Formula, Space group, Theory, Result
K2LaInI6, "R3, rhombohedral", r²SCAN+rVV10, n(K 3p) per atom summed over filled states 6.0; DOS-weighted average of E − E_VBM over occupied K 3p states -13.45 eV; n(La 5d) per atom summed over filled states 1.7; n(La 4f) per atom summed over filled states 0.2; DOS-weighted average of E − E_VBM over occupied La 4f states -1.48 eV; n(In 5s) per atom summed over filled states 1.9
RbCdMnBr5, C2/c, r²SCAN+U+rVV10, n(Br 4p) per atom summed over filled states 5.7; DOS-weighted average of E − E_VBM over occupied Br 4p states -1.41 eV
Y4AgSe2S, P2/m, r2SCAN, n(Ag 4d) per atom summed over filled states 9.7; occupied Ag 4d band centre relative to EF -5.68 eV; n(Y 4d) per atom summed over filled states 2.2; occupied Y 4d band centre relative to EF -2.96 eV; n(Se 4p) per atom summed over filled states 4.6; occupied Se 4p band centre relative to EF -4.84 eV
YScCu10, Pmmm, r2SCAN, n(Y 4d) per atom summed over filled states 2.3; occupied Y 4d band centre relative to EF -2.85 eV; n(Sc 3d) per atom summed over filled states 1.8; occupied Sc 3d band centre relative to EF -2.35 eV; n(Cu 3d) per atom summed over filled states 9.8; occupied Cu 3d band centre relative to EF -3.26 eV
Y2RhPd3Ge4, "P-4m2, tetragonal", r2SCAN, n(Ge 4s) per atom summed over filled states 1.4; occupied Ge 4s band centre relative to EF -9.16 eV; n(Ge 4p) per atom summed over filled states 2.9; occupied Ge 4p band centre relative to EF -3.66 eV
Sc5Zn4Ga, P4/mmm, r2SCAN, n(Sc 3d) per atom summed over filled states 2.1; occupied Sc 3d band centre relative to EF -1.62 eV; n(Zn 3d) per atom summed over filled states 9.9; occupied Zn 3d band centre relative to EF -7.27 eV; n(Ga 4s) per atom summed over filled states 1.3; occupied Ga 4s band centre relative to EF -6.59 eV
C13H23N3O3, "P1, triclinic", r²SCAN+rVV10, n(N 2p) per atom summed over filled states 3.6; DOS-weighted average of E − E_VBM over occupied N 2p states -4.84 eV
K2Sb2(SO4)F6, P21/c, r2SCAN, n(S 3p) per atom summed over filled states 1.2; DOS-weighted average of E − E_VBM over occupied S 3p states -6.17 eV; n(O 2p) per atom summed over filled states 4.9; DOS-weighted average of E − E_VBM over occupied O 2p states -2.98 eV; n(F 2p) per atom summed over filled states 5.6; DOS-weighted average of E − E_VBM over occupied F 2p states -3.54 eV
Sr2SiTe2S2, P21/m, r²SCAN+rVV10, n(Si 3p) per atom summed over filled states 2.4; n(Te 5s) per atom summed over filled states 1.8; DOS-weighted average of E − E_VBM over occupied Te 5s states -10.62 eV; n(Te 5p) per atom summed over filled states 4.9; DOS-weighted average of E − E_VBM over occupied Te 5p states -1.93 eV; n(S 3p) per atom summed over filled states 5.0
TaAl28, "I-43m, cubic", r2SCAN, n(Ta 5d) per atom summed over filled states 4.3; occupied Ta 5d band centre relative to EF -2.30 eV; n(Al 3p) per atom summed over filled states 2.1; occupied Al 3p band centre relative to EF -4.43 eV
LaCoH6, R-3m, r2SCAN, n(H 1s) per atom summed over filled states 1.1; DOS-weighted average of E − E_VBM over occupied H 1s states -2.83 eV
YPd4In6, "I-42m, tetragonal", r2SCAN, n(Y 4d) per atom summed over filled states 1.9; occupied Y 4d band centre relative to EF -2.16 eV; n(Pd 4d) per atom summed over filled states 9.3; occupied Pd 4d band centre relative to EF -3.31 eV; n(In 5s) per atom summed over filled states 1.2; occupied In 5s band centre relative to EF -5.46 eV
FeIn2SbO7, Imma, r²SCAN+U, n(Sb 5s) per atom summed over filled states 0.7; DOS-weighted average of E − E_VBM over occupied Sb 5s states -8.85 eV; n(Sb 5p) per atom summed over filled states 1.0; DOS-weighted average of E − E_VBM over occupied Sb 5p states -5.49 eV; n(O 2p) per atom summed over filled states 5.0; DOS-weighted average of E − E_VBM over occupied O 2p states -3.24 eV
ScPd8Sb2, C2/m, r2SCAN, n(Sb 5p) per atom summed over filled states 3.2; occupied Sb 5p band centre relative to EF -4.26 eV
Sr2MnPt7P3, "I-4m2, tetragonal", r2SCAN, n(Mn 3d) per atom summed over filled states 5.4; occupied Mn 3d band centre relative to EF -3.06 eV; n(Pt 5d) per atom summed over filled states 9.0; occupied Pt 5d band centre relative to EF -3.61 eV; n(P 3p) per atom summed over filled states 3.8; occupied P 3p band centre relative to EF -4.65 eV
BaLa2CrN4, Cmcm, r2SCAN, n(Cr 3d) per atom summed over filled states 4.3; occupied Cr 3d band centre relative to EF -3.33 eV; n(N 2p) per atom summed over filled states 4.1; occupied N 2p band centre relative to EF -2.99 eV
Zr2TiNi2, "P4/mbm, tetragonal", r2SCAN, n(Zr 4d) per atom summed over filled states 3.3; occupied Zr 4d band centre relative to EF -2.14 eV; n(Ti 3d) per atom summed over filled states 2.7; occupied Ti 3d band centre relative to EF -1.29 eV; n(Ni 3d) per atom summed over filled states 8.8; occupied Ni 3d band centre relative to EF -2.41 eV
La3ScAl8, "R3m, rhombohedral", r2SCAN, n(La 5d) per atom summed over filled states 2.5; occupied La 5d band centre relative to EF -2.10 eV; n(La 4f) per atom summed over filled states 0.2; occupied La 4f band centre relative to EF -1.36 eV; n(Sc 3d) per atom summed over filled states 1.8; occupied Sc 3d band centre relative to EF -1.34 eV
Nb14ZnSn, "P4/mmm, tetragonal", r2SCAN, n(Nb 4d) per atom summed over filled states 4.3; occupied Nb 4d band centre relative to EF -1.77 eV; n(Zn 3d) per atom summed over filled states 9.9; occupied Zn 3d band centre relative to EF -7.02 eV; n(Sn 5s) per atom summed over filled states 1.2; occupied Sn 5s band centre relative to EF -8.53 eV
TlAgB2Br8, "R-3, rhombohedral", r²SCAN+rVV10, n(Tl 6s) per atom summed over filled states 2.0; DOS-weighted average of E − E_VBM over occupied Tl 6s states -3.55 eV; n(Tl 6p) per atom summed over filled states 0.8; n(Ag 4d) per atom summed over filled states 9.9; DOS-weighted average of E − E_VBM over occupied Ag 4d states -2.02 eV; n(B 2p) per atom summed over filled states 2.2
Pd12Au6Sb, "R-3, rhombohedral", r2SCAN, n(Pd 4d) per atom summed over filled states 9.4; occupied Pd 4d band centre relative to EF -2.27 eV; n(Au 5d) per atom summed over filled states 9.7; occupied Au 5d band centre relative to EF -4.03 eV; n(Sb 5s) per atom summed over filled states 1.5; occupied Sb 5s band centre relative to EF -10.40 eV
Sc4ZrIn5, "P4/mmm, tetragonal", r2SCAN, n(Sc 3d) per atom summed over filled states 1.9; occupied Sc 3d band centre relative to EF -1.42 eV; n(Zr 4d) per atom summed over filled states 3.2; occupied Zr 4d band centre relative to EF -1.56 eV; n(In 5s) per atom summed over filled states 1.1; occupied In 5s band centre relative to EF -5.97 eV
C8H5ClN2O6, "P-1, triclinic", r²SCAN+rVV10, n(C 2p) per atom summed over filled states 2.5; DOS-weighted average of E − E_VBM over occupied C 2p states -4.55 eV; n(H 1s) per atom summed over filled states 0.7; DOS-weighted average of E − E_VBM over occupied H 1s states -4.77 eV; n(O 2p) per atom summed over filled states 4.4; DOS-weighted average of E − E_VBM over occupied O 2p states -3.00 eV
C3H4BrN3O3Pb, "Pna2_1, orthorhombic", r²SCAN+rVV10, n(O 2p) per atom summed over filled states 4.8; DOS-weighted average of E − E_VBM over occupied O 2p states -3.60 eV; n(N 2p) per atom summed over filled states 3.4; DOS-weighted average of E − E_VBM over occupied N 2p states -5.19 eV; n(H 1s) per atom summed over filled states 0.5; DOS-weighted average of E − E_VBM over occupied H 1s states -7.48 eV